Computed values

## Al₂GaIn₂N₅ in R3m, In-site Mg (site 2 of 2), 1 in 6
PBEsol results
lattice constant a: 3.247 Å
lattice constant c: 40.65 Å
mean distance from the doped site to its 4 nearest neighbours: 2.040 Å
change in volume per atom: -1.652 %

## Mn2P2S3Te3 in Cm
rev-vdW-DF2 results
lattice constant a: 6.399 Å
lattice constant b: 11.07 Å
lattice constant c: 7.009 Å
density: 4.565 g/cm³
mean distance to the nearest neighbour: 2.324 Å
β of the conventional cell: 107.5 °

## Sn4S4SeTe3 in Cm
PBEsol results
lattice constant a: 12.88 Å
lattice constant b: 8.147 Å
lattice constant c: 7.366 Å

## TaZr₂HfS₈, Zr-site Lu (site 1 of 2) in a sheet, 1 in 4
PBEsol results
lattice constant a: 6.201 Å
lattice constant b: 7.138 Å
height between the outermost atoms: 2.990 Å
mean distance from the doped site to its 6 nearest neighbours: 2.621 Å
change in area per atom: 2.206 %

## InAg3O2 in R-3m, Ni substituting for In, 1 in 4
PBE results
lattice constant a: 6.522 Å
lattice constant c: 9.297 Å
mean distance from the doped site to its 2 nearest neighbours: 1.788 Å
change in volume per atom: -5.162 %

## GeSi2N4 in Pm
PBEsol results
lattice constant a: 7.739 Å
lattice constant b: 2.967 Å
lattice constant c: 7.768 Å

## Li2VAlO4 in Pmmn
PBEsol results
lattice constant a: 4.034 Å
lattice constant b: 6.508 Å
lattice constant c: 5.900 Å
density: 3.341 g/cm³
mean distance to the nearest neighbour: 1.866 Å
shortest distance between two atoms: 1.790 Å

## InTlP₂ in Cm, In-site Cd, under -2% of biaxial strain in the (11-20) plane ({110} on the underlying cubic axes), 1 in 9
PBE results
lattice constant a: 7.245 Å
lattice constant b: 4.325 Å
lattice constant c: 7.243 Å
mean distance from the doped site to its 4 nearest neighbours: 2.564 Å
change in volume per atom: -0.125 %

## SrCd in Pm-3m
PBE results
lattice constant a: 4.068 Å
density: 4.934 g/cm³
mean distance to the nearest neighbour: 3.523 Å
mean distance from Cd to its 8 nearest neighbours: 3.523 Å
experimental value: a = 4.011 Å (CsCl type)

## MoWO₆ in P4/nmm
r2SCAN results
lattice constant a: 5.294 Å
lattice constant c: 8.041 Å

## A-type lanthanum oxide, La-site Ce, 1 in 12
PBE results
lattice constant a: 3.930 Å
lattice constant c: 6.179 Å
mean distance from the doped site to its 7 nearest neighbours: 2.513 Å
change in volume per atom: -0.411 %

## orthorhombic platinum silicide, Pt-site Co, 1 in 16
PBE results
lattice constant a: 5.611 Å
lattice constant b: 3.608 Å
lattice constant c: 5.984 Å
mean distance from the doped site to its 10 nearest neighbours: 2.599 Å
change in volume per atom: -1.471 %